First-principles data

According to r2SCAN+rVV10, tetragonal (P42/nmc) Hf0.5Zr0.5O2 with S on 3.12% of the anion sites (stress-free, one quasi-random Hf16Zr16O62S2 cell) (remark: the tetragonal cell is distorted, and is tetragonal only on average) has an average effective coordination number of S of 3.9 and an average length of bonds to S of 2.545 Å.